DFT results

sodium metagermanate (Cmc21, #36), T/K = 300 by r²SCAN → median free path (heat carriers) 24 nm, median speed (heat carriers) 2.9 km/s, median lifetime (heat carriers) 8.0 ps
CoSc2O4 (Fd-3m), at 300 K by r2SCAN+U → lattice thermal conductivity 19 W/(m K), isotopically pure lattice thermal conductivity 19 W/(m K), lattice thermal conductivity in 100 nm grains 9.0 W/(m K), lattice thermal diffusivity 7.0 mm²/s, isochoric heat capacity 2.68 MJ/(m³ K), heat capacity weighted anharmonic linewidth percent of frequency 1.5
tetragonal diindium trisulfide by r2SCAN with spin–orbit coupling → undoped carriers of each sign (900 K) 1.4e+16 per cm³
BeHg3Te4 (I-42m, #121), T/K = 300 by r2SCAN+rVV10 → lattice thermal conductivity within one 100 nm grain (a) 0.47 W/(m K), lattice thermal conductivity within one 100 nm grain (b) 0.47 W/(m K), lattice thermal conductivity within one 100 nm grain (c) 0.38 W/(m K)